formula  symmetry  case  method  result  lab value
Pb5S2Se3  C2/m  -  r2SCAN  cell parameter a 14.29 Å; unit-cell parameter b 4.313 Å; c 10.56 Å  -
tetragonal Fe<sub>2</sub>Ni  I4/mmm, #139  with -2% equibiaxial strain applied parallel to (001)  PBE  cell parameter a 2.439 Å; c 11.29 Å  -
hexagonal ordered Sn<sub>0.25</sub>Ge<sub>0.75</sub>  P6<sub>3</sub>mc, #186  P on the Ge site (next to 3 Ge and 1 Sn), 1/24 substitution  r2SCAN  cell parameter a 4.181 Å; c 13.65 Å; mean distance between the dopant and its 4 nearest neighbours 2.547 Å; volumetric strain based on volume per atom -0.114 %  -
ZrTiO4  C2/m  -  PBEsol  cell parameter a 12.71 Å; unit-cell parameter b 3.866 Å; c 6.766 Å; ρ 4.245 g/cm³; average nearest-neighbor distance ⟨d<sub>NN</sub>⟩ 1.909 Å; conventional unit-cell parameter β 107.1 degrees  ZrTiO4 (orthorhombic, Pbcn): density = 5.15 g/cm³ (theoretical density from unit cell)